formula & system & functional & remark & result \\
\hline
amorphous As2Se3 & reaction Se-Se + H2O → Se-OH + H-Se of one molecule with one Se-Se bond, at one 2.36 Å bond picked for a low transition state, with the attacked Se bonded to 1 Se and 1 As, and the leaving Se to 1 Se and 1 As at an angle of 99° to the bond, before the molecule comes & r2SCAN+rVV10 & a learned potential made the glass & QTAIM charge of the attacked Se center -0.18 e; q_Bader(leaving Se) -0.15 e \\
As substituting for Si at the Σ3 (111)[1-10] symmetric tilt grain boundary in diamond-cubic Si & charge state q = 0, one solute per 1.16 nm² of boundary & DD-PBE0 & not checked against measurements; a carrier is delocalized, so it depends on the cell's size; its electronic state is unsure & E_seg at the most favorable segregation site, relative to a substitutional site in bulk Si (negative if bound) -0.05 eV \\
gas-phase dissociative ionization e⁻ + Ge(NMe2)4 → Ge(NMe2)3 + NMe2⁺ (rearranged) + 2 e⁻ & - & r2SCAN-D4//ωB97X-D3(BJ) & not checked against measurements & reaction threshold energy from thermochemistry at 0 K 8.65 eV \\
bare Cu(111) & N atom (bonded to 2 C and Zr; N-C 1.44 to 1.45 Å, N-Zr 2.05 Å) of intact adsorbed Zr(NMe2)4, coverage 0.67 per nm² & r2SCAN on r2SCAN+rVV10 geometries & - & N Bader charge (ground state) -1.29 e; final-state partial charge on N from Bader analysis, including the charge of the core hole -1.21 e; adsorbate Bader electron gain in the core-hole state (overstates charge transfer) 0.48 \\